{"compound": "amorphous GaZnO_x (Ga/Zn = 5/1)", "system": "O atom (bonded to 1 Ga and 2 Zn; 2.89 Å from the defect) at an O vacancy holding two H (charge 0; as two H on metals; the missing O was bonded to 3 Ga; nearest metals Ga at 1.7 Å, Ga at 1.9 Å, Ga at 2.0 Å, Ga at 3.2 Å and Zn at 3.2 Å)", "method": "r2SCAN meta-GGA", "remark": "such values missed their lab check; a learned potential made the glass; includes a lasting rearrangement of the glass", "C_Q (e²qQ/h) of ¹⁷O [MHz]": 4.78, "quadrupolar asymmetry": 0.81}
{"compound": "amorphous InGaZnO_x (In/Ga/Zn molar ratio 5/1/6)", "system": "O atom (bonded to 1 Ga and 2 Zn at 1.82 to 1.98 Å), quenched structure 6, no defects", "method": "HSE06 on r2SCAN geometries", "remark": "such values missed their lab check; a learned potential made the glass", "C_Q (e²qQ/h) of ¹⁷O [MHz]": 4.16}
{"compound": "amorphous form of InGaZnO4", "system": "O atom (bonded to 2 In, 1 Ga and 1 Zn; 3.11 Å from the defect) at an O vacancy with one H 2.3 Å away (charge -1; as H on metal; the missing O was bonded to 3 In and 1 Ga; the metals nearest to the vacant site are In at 1.9 Å, In at 1.9 Å, Ga at 2.1 Å, In at 2.6 Å and Ga at 3.6 Å)", "method": "LAK on r2SCAN geometries", "remark": "such values missed their lab check; a learned potential made the glass; it may ionize in a larger cell; metals trap two of the electrons, and in HSE06 such forms are almost never as stable as charge +1; the sign means little, as η is near 1", "C_Q (e²qQ/h) of ¹⁷O [MHz]": 1.02}
{"compound": "amorphous InGaZnO_x (In/Ga/Zn molar ratio 3/2/1)", "system": "O atom (neighbours Ga at 1.87 Å (which has 4 O), Zn at 1.95 Å (4 O), In at 2.07 Å (4 O); 3.2 Å from the defect) at an O vacancy (charge +2; the missing O was bonded to 1 In and 2 Ga; nearest metals In at 1.9 Å, Ga at 2.2 Å, Ga at 2.7 Å, Ga at 3.4 Å and Ga at 3.5 Å)", "method": "LAK on r2SCAN geometries", "remark": "such values missed their lab check; a learned potential made the glass; includes a lasting rearrangement of the glass; the sign means little, as η is near 1", "C_Q (e²qQ/h) of ¹⁷O [MHz]": -3.96, "quadrupolar asymmetry": 1}